Calculated properties

Compound; Space group; Case; Method; Remark; Result; experiment
W4Al3InO16; P-1; -; r2SCAN meta-GGA; -; mean distance from In to its 6 nearest neighbours 2.122 Å; -
ScHf₅N₆; C2/m, monoclinic; neutral Sc-on-Hf antisite (site 2 of 3), 36-site supercell; DFT (PBEsol); -; density of states within about 0.4 eV of the Fermi level 0.281 states/eV per atom; -
ordered LaP₀.₂As₀.₈ (010); Immm, orthorhombic; 12.2-Å-thick slab; HISS; -; calculated smallest direct gap 0.295 eV; -
MgAg4Al2; R-3m; -; r2SCAN+rVV10; -; density of states within about 0.2 eV of the Fermi level 0.261 states/eV per atom; -
Sr₂Ru₃O₈ (110); C2/m, monoclinic; 5.4-Å-thick slab; DFT (PBEsol); doubtful; surface energy 0.84 J/m2; -
NbCo₃; R3̄m, rhombohedral; -; r2SCAN meta-GGA; -; formation energy -0.01 eV/atom; NbCo3 (phase not stated): formation enthalpy = -14.1 kcal/mol (298 K)
K2Te5; C2/m; Sb substituting for Te (4-fold site), 1 in 20; r2SCAN meta-GGA; -; "lattice constant a 11.28 Å; lattice constant b 9.010 Å; lattice constant c 5.858 Å; mean distance from the doped site to its 4 nearest neighbours 3.050 Å; change in volume per atom -0.579 %"; -
CdSnZn2Te4; I-4; -; DFT-LDA; doubtful: it includes the strain energy of another functional's geometry; formation energy -0.21 eV/atom; -
NbNiSi; P4/nmm; In substituting for Si, 1 in 8; r2SCAN+rVV10; -; density of states within about 0.4 eV of the Fermi level 0.687 states/eV per atom; -
filled β-Mn-type Mo₃Pd₂N; -; O-on-N substitution, substitution level 1/4; r2SCAN meta-GGA; -; substitution energy -0.96 eV; -
LuVO₃ perovskite (001); -; 7.7-Å-thick slab; DFT (PBEsol); -; net magnetic moment 0.40 μB/atom; -
Pt₅Au; P4/mmm, tetragonal; Ga-on-Pt substitution (site 3 of 3), substitution level 1/20; r2SCAN meta-GGA; -; substitution energy -1.83 eV; -
Zr₂Ti₂Se₅Te₃; P1, triclinic; As-on-Te substitution (site 2 of 3), substitution level 1/9; optB88-vdW; -; density of states within about 0.4 eV of the Fermi level 0.332 states/eV per atom; -
Ca₂BiSbSe₄F₂; Imma, orthorhombic; -; mBEEF; doubtful: it includes the strain energy of another functional's geometry; formation energy -1.79 eV/atom; -
NbMo₅W; Pm, monoclinic; -; DFT (PBEsol); -; volume 15.7 Å³/atom; -
Au₅Cu₃ (110); P4/mmm, tetragonal; 10.0-Å-thick slab; AM05; doubtful: it includes the strain energy of another functional's geometry; surface energy 1.55 J/m2; -
Sr₂GeO₄; Fddd, orthorhombic; -; MACE-MPA-0 (machine-learned potential); -; volume 16.6 Å³/atom; -
B₅P₂AsSb₂; Imm2, orthorhombic; Si-on-Sb substitution (site 1 of 2), substitution level 1/10; HSE06 hybrid DFT; -; "calculated widest gap near the Fermi level 0.975 eV; calculated gap between filled and empty levels 0.000 eV"; -
Na₆MgSn₂ (001); C2/m, monoclinic; 9.2-Å-thick slab; r2SCAN+SOC; doubtful: it includes the strain energy of another functional's geometry; surface energy 0.26 J/m2; -
Cu₃AsS₄; P4̄3m, cubic; W-on-Cu substitution, substitution level 1/12; HSE06 hybrid DFT; doubtful: it includes the strain energy of another functional's geometry; substitution energy 0.81 eV; -
CaPdMnGe₂ (100); I4̄m2, tetragonal; 4.1-Å-thick slab; HSE06 hybrid DFT; doubtful: it includes the strain energy of another functional's geometry; surface energy 1.01 J/m2; -
ordered Sr₁.₅Ca₀.₅Zn (110); P4mm, tetragonal; 5.4-Å-thick slab; HSE06 hybrid DFT; -; calculated band gap 0.00 eV; -
Hg₂Zn₃S₄Se (010); Cm, monoclinic; 3.9-Å-thick slab; r2SCAN+D4; doubtful: it includes the strain energy of another functional's geometry; surface energy 0.39 J/m2; -
ZnGa2Se2S2; P-42m; -; r2SCAN meta-GGA; -; bulk modulus 55 GPa; -
V4InC2Sb; P-6m2; -; r2SCAN meta-GGA; -; density of states within about 0.4 eV of the Fermi level 0.733 states/eV per atom; -
Sc3SiN; P4/mbm; (100) surface, 12.1 Å film; DFT (PBEsol); -; work function 2.52 eV; -
Y₈InSn₅; I4̄, tetragonal; neutral Y-on-Sn antisite (site 2 of 2), 28-site supercell; SG4; -; density of states within about 0.4 eV of the Fermi level 0.804 states/eV per atom; -
AuAg2; I4/mmm; neutral Ag vacancy, 27-atom cell, Au-rich; DFT-LDA; doubtful: it includes the strain energy of another functional's geometry; formation energy 1.41 eV; -
Ag₂CuSnSe₄ (100); I4̄2m, tetragonal; 8.5-Å-thick slab; DFT (PBEsol); -; work function 4.99 eV; -
Y₅AgZn₂; Fmmm, orthorhombic; Al-on-Zn substitution, substitution level 1/8; DFT-LDA; -; density of states within about 0.4 eV of the Fermi level 1.199 states/eV per atom; -
Ag₃CuIn₄Te₈; P4̄, tetragonal; As-on-Te substitution (next to 1 Ag, 1 Cu and 2 In), substitution level 1/16; rev-vdW-DF2; doubtful: it includes the strain energy of another functional's geometry; substitution energy 0.82 eV; -
In₇P₃As₄; R3, rhombohedral; Sn-on-As substitution (site 2 of 2), substitution level 1/8; r2SCAN+D3(BJ)-ATM; doubtful; "net spin moment of the cell 0.250 μB; largest spin moment on one atom 0.041 μB"; -